{"formula": "unpassivated (111)-oriented CoSi₂ with a terminal Si-Co-Si trilayer", "case": "reaction Hf(NMe2)4 → C8H23HfN4* + H* (by C-H scission; Hf(NMe2)4 = tetrakis(dimethylamido)hafnium) at a full inhibitor layer of butanethiol (bound by BuSH → C4H9S* + H*; 3.6 per nm²), 1.10 nm² supercell, gas pressure 10 Pa", "xc": "transition-state theory on optB88-vdW//r2SCAN+rVV10", "remark": "not checked against measurements; a product has no bond to the surface, and might desorb; assumes that the H is carried off; from a constrained structure, not a true saddle; with estimated vibrations", "base-10 logarithm of the per-site net rate in s⁻¹ at 150 °C, assuming no competing reactions": -21.1, "base-10 logarithm of the per-site net rate in s⁻¹ at 250 °C, assuming no competing reactions": -18.7, "base-10 logarithm of the per-site net rate in s⁻¹ at 350 °C, assuming no competing reactions": -17.1}